Mo at a Σ = 5 (001) twist boundary in fcc Ir, substituting on the most compressed Ir site, one solute atom per 0.74 nm²
functional: r²SCAN
remark: this method missed its lab check
segregation energy relative to a substitutional site in bulk Ir (negative = favorable segregation): 0.08 eV

Ru at the coherent interface of Ir(111) with Ru(0001), one solute atom per 0.77 nm², matched at 1:1 surface cells, rotated by 0°, Ru strained by 0.5% and 0.5%
functional: PBEsol
remark: not checked against measurements; an idealized interface, with no sites tried inside the Ru
minimum segregation energy over all sites, relative to a substitutional site in bulk Ir (negative if bound): 0.05 eV